compound & system & theory & remark & isotropic HFCC (75As) of the atom with the largest spin population, charge state -1 [MHz] \\
\hline
As dangling bond (backed by two Ga and one As) with added OH near the interface of Al2O3 on As-terminated GaAs(001) & within GaAs at 1.2 Å from interface 2, formed by Al2O3 and the lower GaAs(001) surface terminated by arsenic & DFT-HSE06 & one site in one model; the passivant also bonds to other atoms; this method missed its lab check & 661.5 \\